With DFT-HSE06, we obtain for Ba₂S₃(110) surface in I4₁md (thickness t = 6.5 Å) a calculated smallest direct gap of 2.707 eV.